First-principles data

## substitutional Zn–V_Al pair diffusion along the Σ3 (111)[1-10] symmetric tilt grain boundary in CsCl-type IrAl
DFT (PBEsol) results
remark: not checked against measurements
energy change on moving the defect from bulk IrAl to the boundary (negative if energetically favourable): 1.96 eV